Computed values

monoclinic ordered ZnS0.5Se0.5 in #8
functional: r2SCAN
volume: 21.1 Å³ per atom

Ni3CuAl2 in P3m1, -1.2% biaxial strain in the (11-20) plane
functional: LDA
volume: 11.2 Å³ per atom

monoclinic AgBiSiSe4 in #5, C2 ordering
functional: r2SCAN
volume: 28.4 Å³ per atom

trigonal In3AlP3As in #156
functional: LDA
volume: 24.5 Å³ per atom